According to r2SCAN+rVV10, polar Pca2₁ ZrO2 with cation-site Ga and anion-site F fractions of 12.5% and 6.25% respectively (zero stress, one Zr28Ga4O60F4 special quasirandom structure (SQS)) has an ε_r^S (static, mean) of 29.0, a κ along the long axis a (static, fixed strain) of 20.5, a static dielectric tensor component ε_22 at constant strain of 26.2 and a static dielectric tensor component ε_33 at fixed strain, with 3 along the polar axis c of 40.1. According to transition-state theory with Eckart tunneling on PW6B95-D3(BJ)//ωB97X-D3(BJ), the gas-phase reaction MoOCl4 + Si(OOH)(OSiH3)3 → MoO(OOSi(OSiH3)3)Cl3 + HCl (second reactant: a molecular model of a hydroperoxide; surface modeled: silica) (remark: not checked against measurements) has a log10 k_HPL at 100 °C (k in cm³/molecule/s) of -18.1, a log10 k_HPL at 200 °C (k in cm³/molecule/s) of -17.8, a log10 k_HPL at 300 °C (k in cm³/molecule/s) of -17.6 and a log10 k_HPL at 400 °C (k in cm³/molecule/s) of -17.5. At the r2SCAN+rVV10 level, the band of the skeletal bend at Mo bonded to Cl and four O (mixed with the Zn-O stretch of O bonded to Mo and Zn; the higher in wavenumber of 2 such; one mode per cell) at the reacting site after the step O-H* + MoO2Cl2 → O-MoO2Cl* + HCl on hydroxylated wurtzite ZnO(0001) (5.6 bridging OH/nm²) (supercell cross-section 1.1 nm²) (remark: the slab has an unscreened polarization field; the product may have lower forms) shows a fraction of the band's vibrational character from the assigned motion of 49 %. At the DFT (r2SCAN) level, an In atom (bonded to 6 O; 3.68 Å from the defect) at an O vacancy (charge +2; the missing O was bonded to 1 In, 2 Ga and 1 Zn; nearest metals Zn at 2.0 Å, In at 2.1 Å, Ga at 2.2 Å, Ga at 2.3 Å and In at 3.7 Å) in amorphous phase of In-Ga-Zn-O with 3:1:2 cation stoichiometry (remark: such values missed their lab check, which had only other elements; a learned potential made the glass; includes a lasting rearrangement of the glass) shows a ¹¹⁵In quadrupole coupling C_Q (eQV_zz/h) of 195 MHz and an electric field gradient asymmetry parameter of 0.52. According to optB88-vdW on rev-vdW-DF2 geometries, an ordered monolayer of the carboxylic acid C19H38O2 (R-COOH → RCOO* + ½ H2, R = octadecyl) on bare Cu(111) (5.21 molecules per nm², 2 per cell) (remark: this kind of calculation missed its lab check; such changes were mostly too negative; noisy by about 0.05 eV) has a work function shift ΔΦ on coating of -0.99 eV. According to scalar-relativistic r2SCAN, an isolated neutral Cr–Hg atom pair (lowest electronic state found, positive when Hg carries the partial positive charge) has a dipole moment at R = 0.7 Å of -2.65 D, a dipole moment at R = 0.8 Å of -2.35 D, a dipole moment at R = 0.9 Å of -2.34 D, a dipole moment at R = 1 Å of -2.55 D, a dipole moment at R = 1.1 Å of -2.96 D and a dipole moment at R = 1.2 Å of -0.82 D. At the r2SCAN+rVV10 level, the 10-cation-layer rutile (P42/mnm) TiO2(100) slab in vacuum (before adsorption) (remark: not checked against measurements) shows an average net cation charge from Bader analysis in cation layer 7, counted from the termination with the higher vacuum level of 2.36 e, an average net cation charge from Bader analysis in cation layer 8, counted from the termination with the higher vacuum level of 2.36 e, an average net cation charge from Bader analysis in cation layer 9, counted from the termination with the higher vacuum level of 2.35 e and an average net cation charge from Bader analysis in cation layer 10, counted from the termination with the higher vacuum level of 2.28 e. According to HSE06 on r2SCAN+rVV10 geometries, monoclinic (P21/c) ZrO2 with Mn on 9.38% of the cation sites and compensating vacancies on 4.69% of the O sites (stress-free, one quasi-random Zr29Mn3O61 cell) (remark: not checked against measurements; a more distorted form of the stress-free polar phase is lower) has an energy referenced to the polar Pca21 structure of -53.1 meV per formula unit. According to ωB97X-D3(BJ), the gas-phase reaction Ru(chd)(CO)2 + B(OH)(OSiH3)2 → RuH(OB(OSiH3)2)(chd)(CO)2 (second reactant: a molecular model of boron's hydroxyl; surface modeled: silica; chd: 1,3-cyclohexadiene) (remark: a species has a lower, rearranged form; the path may end in a higher isomer of the product) has a charge on the ruthenium centre in the product by Hirshfeld partitioning of 0.37 e. According to r2SCAN+rVV10//rev-vdW-DF2, C–O bond scission of adsorbed CO to C* and O* on Mo(111) (remark: the same calculation in rev-vdW-DF2 missed its lab check) has an intrinsic activation energy of the surface step, from the adsorbed reactant of 0.66 eV and an E_TS relative to the gas-phase reactant of -1.53 eV. According to r2SCAN ΔSCF on r2SCAN+rVV10 geometries, a C atom (bonded to 3 H and N; one of 10 alike) of intact adsorbed Ta(NMe2)5 on bare amorphous InGaZnO4 substrate (adsorbed at a surface density of 0.86 × 10¹⁴ per cm²) (remark: not checked against measurements; one small patch, and a learned potential made the glass; partly dissociated, with a bond stretched by over 18%; at best metastable, as a reacted form is lower; a bond of the surface opens) has a core-level C 1s binding-energy shift (relative to C bonded to 3 H and N in gaseous Ta(NMe2)5) of 0.59 eV, an initial-state part of the C 1s shift (relative to C bonded to 3 H and N in gaseous Ta(NMe2)5) of 1.40 eV and a final-state (screening) part of the C 1s shift (relative to C bonded to 3 H and N in gaseous Ta(NMe2)5) of -0.81 eV. According to PW6B95-D3(BJ)//ωB97X-D3(BJ), the gas-phase reaction Al(CH3CH(CH3)O)(CH3)2 + cyclo[OSiH2OSiH2] → Al(OSiH2OSiH2OCH(CH3)2)(CH3)2 (second reactant: a molecular model of a siloxane ring of two Si; surface modeled: silica) (remark: not checked against measurements; the new group bends back onto the metal, which a surface may not allow; the bond is only partly broken in the product) has a reaction enthalpy ΔH_r (298 K) of -217.1 kJ mol⁻¹.